{"formula": "alpha-ZrMo2O8", "experimental value": "ZrMo2O8 (monoclinic, C2/c): density 4.771 g/cm³ (powder, X-ray density, X-ray diffraction)", "xc": "r2SCAN+rVV10", "volumetric mass density [g/cm3]": 4.05, "decomposition energy (negative if stable) [meV per atom]": 29, "crystal binding energy relative to isolated atoms [eV per atom]": 6.24}
{"formula": "F32 Ge7 Tc1 Ti4", "sg": "No. 6", "xc": "r2SCAN+rVV10", "cell volume per atom [Å³/atom]": 14.4}
{"formula": "Cs2 Ni1 Si1 Te4", "sg": "No. 15", "xc": "r2SCAN+rVV10", "cell volume per atom [Å³/atom]": 38.2}
{"formula": "F1 H2 N1 Zn1", "sg": "No. 25", "xc": "r²SCAN", "total magnetic moment per atom [μB per atom]": 0.00}
{"formula": "O6 S1 U1", "sg": "No. 14", "xc": "HSE06", "computed direct gap Eg^dir [eV]": 4.21}
{"formula": "SbSe", "sg": "R-3m", "case": "(0001) surface", "xc": "r2SCAN+D4", "E_vac − EF [eV]": 5.56}
{"formula": "Ca2 F6 Sr1", "sg": "No. 174", "xc": "r2SCAN+rVV10", "mean surface energy of the equilibrium morphology [J m⁻²]": 0.89, "Wulff area ratio A_{hkl}/A_total for the dominant form [%]": 34, "flatness of the crystal's equilibrium form": 1.05, "Wulff shape elongation": 1, "equilibrium morphology sphericity": 0.96, "formation energy E_f of 5 nm NPs [eV per atom]": -4.166}
{"formula": "(201)-oriented As3 B1 Ga2 surface", "sg": "No. 136", "xc": "r²SCAN", "surface energy σ [J m⁻²]": 0.60}